Calculated properties

Formula & Symmetry & Case & Theory & CBM depth below vacuum [eV] \\
\hline
SnAg2Se3 & Cmc21 & (010) slab, 11.0 Å film & HLE16 & 5.8 \\